Simulation summary

Calculations on a single Ne atom on a freestanding 1H-MoSe2 monolayer with one Se vacancy in the top surface with rev-vdW-DF2 on r2SCAN+rVV10 geometries (remark: r2SCAN+rVV10 missed its lab check on the few such cases measured) yield a physisorption energy on the upper side, negative if bound of -0.053 eV.

Calculations on polar orthorhombic (Pca21) ZrO2 with La on 9.38% of the cation sites and V on 9.38% of the cation sites (stress-free, one Zr26La3V3O64 SQS, monodomain, 1 = long axis, 3 = polarization direction with fluorite as the nonpolar reference) with PBEsol (remark: not checked against measurements; the polar phase is strongly distorted; uncertain, as one strain is very soft) yield a piezoelectric modulus d33 of 0.3 pm/V, a piezoelectric modulus d31 of -22.4 pm/V, a piezoelectric modulus d32 of -8.4 pm/V, a piezoelectric modulus d15 of -17.5 pm/V and a piezoelectric modulus d24 of 18.6 pm/V.

With LAK ΔSCF on r2SCAN geometries, we obtain for a Zn atom (neighbours O at 1.94, 1.94, 1.99 and 2.03 Å; nearest metal Ga at 2.93 Å) in amorphous Ga-Zn oxide (Ga:Zn = 2:1) (defect-free, quenched sample 3) (remark: not checked against measurements; a learned potential made the glass) a Zn 2p core-level shift (CLS) from the mean Zn binding energy in the pristine film of -0.33 eV.

With DD-PBE0 on HSE06 geometries, we obtain for the v_In–W_In center in InGaZnO4 (IGZO) in P2/m (Ga and Zn ordered in rows, charge -1, spin 1/2, on the In site with 6 O at a mean 2.19 Å and the In site with 6 O at a mean 2.19 Å, about C1 symmetry, nucleus: W with 6 O at 1.81 to 2.16 Å, part of the defect and with the most spin) (remark: transition-metal guests' couplings missed their lab check; sensitive to the k-mesh; the orbital term is left out, and may be large; the isotropic part lacks core polarization) a b(¹⁸³W) (hyperfine tensor with A∥ = a + 2b) of -34.9 MHz.

Calculations on [Ga(H2PO4)3(H2O)3] in water (octahedral, singlet, ligand bound by 3 phosphoryl O, protonated at phosphoryl O ×6; ligand, in any protonation state: phosphate) with B3LYP-D4/C-PCM with 12 explicit outer waters yield an average Ga–O(phosphoryl) bond length of 1.930 Å, an average Ga–OH₂ bond length of 2.053 Å, a total number of HBs donated to the outer solvating waters of 7 and a count of accepted hydrogen bonds from outer-sphere water of 7.

With B2GP-PLYP-D3(BJ)//ωB97X-D3(BJ), we obtain for the gas-phase ion-pair formation e⁻ + Mg(OH)(Me-amd) → Mg(OH)⁺ + Me-amd⁻ + e⁻ (Me-amd: N,N'-dimethylacetamidinato) (remark: not checked against measurements) a thermodynamic energy threshold E_thr at 0 K of 10.11 eV.

With ωB97X-D3(BJ), we obtain for the gas-phase ligand-exchange reaction WH(O)Cl3 + AlH3 → WH2(O)Cl2 + AlH2Cl a r(W–Cl) of the reacting bond in the first reactant of 2.27 Å, a Mayer bond order (MBO) of the reactive W–Cl bond in the first reactant of 1.13, a q_Hirshfeld(W) in the first reactant of 0.64 e, a length of the reacting Al–H bond in the second reactant of 1.59 Å, an Al–H Mayer bond order in the second reactant (reacting bond) of 0.95 and a Hirshfeld partial charge on the Al atom of the second reactant of 0.49 e.

With harmonic transition-state theory on optB88-vdW//rev-vdW-DF2, we obtain for CH3CH(CH3)OH(ads) → CH3C(CH3)OH(ads) + H(ads) on Ru(0001) at a CH2CHCH2 precoverage of 2.9 nm⁻² (surface cell area 1.02 nm²) (remark: the same calculation in rev-vdW-DF2 missed its lab check on clean surfaces' barriers; may be too fast, as any rise to the separated fragments isn't counted) a log10 kf(200 °C) in s⁻¹ of 2.3, a log10 kf(300 °C) in s⁻¹ of 4.0 and a log10 kf(400 °C) in s⁻¹ of 5.2.

Calculations on an O atom (bonded to 3 Ga; 3.61 Å from the defect) at interstitial H (charge -1; as a hydroxyl; nearest metals Ga at 2.3 Å, Ga at 2.5 Å, Ga at 2.5 Å, Ga at 2.6 Å and In at 3.0 Å) in amorphous InGaO_x (In/Ga = 1/2) with r²SCAN (remark: not checked against measurements; a learned potential made the glass; metals trap two of the electrons, and in HSE06 such forms are almost never as stable as charge +1; includes a lasting rearrangement of the glass; without the cell's charged background, about 0.2 eV higher per unit of positive charge; with the core hole its sign may differ) yield an initial-state contribution to the O 1s binding energy shift from the average over O atoms in the defect-free film of 0.46 eV and an initial-state ΔBE(O 1s) vs. the same atom without the defect of -0.09 eV.

With BEEF-vdW + harmonic transition-state theory on rescaled rev-vdW-DF2 geometries and vibrations, we obtain for inward diffusion of Cl at the Si-terminated tetragonal MoSi2(112) surface (1.2 Cl atoms/nm², from its most stable site on the surface to that up to 2.15 Å deep) (remark: not checked against measurements; a lower route may have been missed; rough, as the saddle is mainly a motion of other atoms; the saddle leads to a state with a displaced host atom) a lg(k/s⁻¹) at 200 °C of -81.7, a lg(k/s⁻¹) at 300 °C of -65.4 and a lg(k/s⁻¹) at 400 °C of -54.0.

Calculations on a Ga atom (bonded to 4 O and 1 H; to 4 O without the defect; 1.92 Å from the defect) at an O vacancy holding one H (charge -1; as H on metal; the missing O was bonded to 1 In and 2 Ga; nearest metals In at 1.8 Å, Ga at 1.8 Å, Ga at 2.4 Å, Ga at 3.2 Å and Ga at 3.3 Å) in amorphous oxide with a metal composition of In:Ga:Zn = 1:4:1 with r²SCAN (remark: such values missed their lab check; a learned potential made the glass; metals trap two of the electrons, and in HSE06 such forms are almost never as stable as charge +1) yield a nuclear quadrupole coupling constant C_Q of ⁷¹Ga of -14.0 MHz and an electric field gradient asymmetry parameter of 0.64.

With r²SCAN, we obtain for a single O atom inserted into amorphous Ti42C17N41 (mean over sampled cells, zero-point vibrations neglected) (remark: not checked against measurements; an unconverged hop may be higher; a cell of the glass isn't fully settled; the settled glass's own saddles weren't calculated, which makes the barrier unsure; for H in metallic glasses such barriers are mostly above the measured ones; a learned potential made the glass) a permeation activation energy (per atom, referenced to gas-phase triplet O2) of -0.73 eV.